First-principles data

At the hybrid DFT (HSE06) level, the (V_Zn–W_In) defect complex in indium gallium zinc oxide InGaZnO₄ (P2/m) (Ga and Zn ordered in rows, charge 0, spin 1/2, on the In site with 6 O at a mean 2.19 Å, about C1 symmetry, nucleus: O with 1 Ga at 1.92 Å, 2 In at 2.16 to 2.19 Å and 1 W at 2.60 Å, 2.6 Å from the atom with the most spin) (remark: sensitive to the k-mesh) shows a quadrupole coupling eQVzz/h of ¹⁷O of -1.78 MHz, a field-gradient asymmetry η of 0.23, a net spin on the atom (in its Voronoi cell) of 0.012 electrons, a net s spin on the atom (in its PAW sphere) of 0.002 electrons and a net p spin on the atom (in its PAW sphere) of 0.004 electrons.
According to r2SCAN on HSE06 geometries, Y on Al's site next to Y on Al's site in alpha-Al2O3 (R-3c) (charge +1, spin 1/2, about C1 symmetry, nucleus: O with 3 Al at 1.88 to 2.01 Å and 1 Y at 2.51 Å, with the most spin) has a quadrupole coupling eQVzz/h of ¹⁷O of -8.06 MHz and a net spin on the atom (in its Voronoi cell) of 0.515 electrons.
According to r2SCAN on HSE06 geometries, the (Ti_Hf–Sn_Hf) defect complex in m-HfO₂ (charge +1, spin 1/2, about C1 symmetry, nucleus: O with 1 Ti at 2.06 Å, 1 Hf at 2.23 Å and 1 Sn at 2.27 Å, with the most spin) has a quadrupole coupling eQVzz/h of ¹⁷O of -11.0 MHz and a net spin on the atom (in its Voronoi cell) of 0.707 electrons.
At the r2SCAN on HSE06 geometries level, Cl on O's site next to interstitial O in monoclinic ZrO2 (P21/c) (charge -2, spin 1/2, on the O site with 3 Zr at a mean 2.09 Å, about C1 symmetry, nucleus: O with 4 Zr at 2.13 to 2.23 Å, 2.16 Å from the atom with the most spin) shows a quadrupole coupling eQVzz/h of ¹⁷O of -0.93 MHz and a net spin on the atom (in its Voronoi cell) of 0.035 electrons.
At the r2SCAN on HSE06 geometries level, the (V_Mg–N_O) defect complex in magnesium oxide MgO (Fm3̄m) (charge 0, spin 1/2, about Cs symmetry, nucleus: O with 5 Mg at 1.99 to 2.06 Å, 2.99 Å from the atom with the most spin) (remark: this charge is never the stable one) shows a quadrupole coupling eQVzz/h of ¹⁷O of 1.07 MHz and a net spin on the atom (in its Voronoi cell) of 0.028 electrons.
According to r2SCAN on HSE06 geometries, the (Hᵢ–Sc_Hf) defect complex in hafnium zirconium oxide HfZrO₄ (Pc) (polar orthorhombic phase, Hf and Zr in alternate (001) planes, charge +1, spin 1/2, about C1 symmetry, nucleus: O with 1 Sc at 2.15 Å, 1 Hf at 2.26 Å and 1 Zr at 2.28 Å, with the most spin) has a quadrupole coupling eQVzz/h of ¹⁷O of -11.8 MHz and a net spin on the atom (in its Voronoi cell) of 0.713 electrons.
At the PBEsol on HSE06 geometries level, Al on Y's site next to Si on Y's site in cubic Y2O3 (Ia-3) (charge 0, spin 1/2, on the Y site with 6 O at a mean 2.28 Å and the Y site with 6 O at a mean 2.28 Å, about C1 symmetry, nucleus: O with 4 Y at 2.22 to 2.30 Å, 4.18 Å from the atom with the most spin) (remark: this charge is never the stable one; the sign means little, as η is near 1) shows a quadrupole coupling eQVzz/h of ¹⁷O of -0.73 MHz.
According to r2SCAN on HSE06 geometries, the (V_Ge–F_O) defect complex in alpha-quartz GeO₂ (P3₁21) (charge 0, spin 1/2, about C1 symmetry, nucleus: O with 2 Ge at 1.74 to 1.75 Å, 2.88 Å from the atom with the most spin) has a quadrupole coupling eQVzz/h of ¹⁷O of -7.29 MHz and a net spin on the atom (in its Voronoi cell) of 0.017 electrons.
According to DD-PBE0 on HSE06 geometries, vanadium at the Hf position in hafnon (HfSiO₄) (charge -2, spin 3/2, about C2v symmetry, nucleus: O with 1 Si at 1.60 Å, 1 V at 2.12 Å and 1 Hf at 2.16 Å, 2.12 Å from the atom with the most spin, mean of 2 alike) (remark: the sign means little, as η is near 1) has a quadrupole coupling eQVzz/h of ¹⁷O of -2.63 MHz.
According to r2SCAN on HSE06 geometries, the (Li_Ga–Hf_Ga) defect complex in beta-Ga₂O₃ (charge 0, spin 1/2, on the Ga site with 6 O at a mean 2.00 Å and the Ga site with 6 O at a mean 2.00 Å, about C1 symmetry, nucleus: O with 2 Ga at 1.90 to 2.06 Å and 1 Li at 2.13 Å, with the most spin) has a quadrupole coupling eQVzz/h of ¹⁷O of -12.1 MHz and a net spin on the atom (in its Voronoi cell) of 0.785 electrons.
At the DD-PBE0 on HSE06 geometries level, the (P_Si–N_O) defect complex in zircon (ZrSiO₄) (charge -1, spin 1/2, about C1 symmetry, nucleus: O with 1 Si at 1.61 Å and 2 Zr at 2.19 to 2.20 Å, 2.2 Å from the atom with the most spin) (remark: this charge is never the stable one; the sign means little, as η is near 1) shows a quadrupole coupling eQVzz/h of ¹⁷O of -2.74 MHz.